La6TiNbBi10 (P-31m, No. 162) by vdW-DF2 (remark: doubtful: it includes the strain energy of another functional's geometry) => excess enthalpy over a mechanical mixture of P63/mcm La3TiBi5 and P63/mcm La3NbBi5 -0.282 meV/atom